First-principles data

CeAl2 (space group Fd-3m) / B3LYP / site-resolved spin magnetic moment of Ce: 1.03 μB; vs lab value: ordered moment 0.63 μB (for Ce, site-averaged ordered moment)
SmScO3 (space group Pnma) / revPBE / bulk elastic modulus: 151 GPa
indium phosphide (InP) / PBEsol, Reuss's bound at 300 K, on the crystal relaxed again in that / bulk elastic modulus: 65 GPa; vs lab value: bulk modulus 72.9 GPa
antifluorite Mg2Si, on the r2SCAN structure / QSGW / calculated minimum vertical gap between the valence and conduction bands: 2.65 eV; vs lab value: smallest direct gap 2.17 eV